Calculated properties

Be7MgTe8 (P213, No. 198) by r2SCAN+rVV10 → atomic volume 23.6 Å³/atom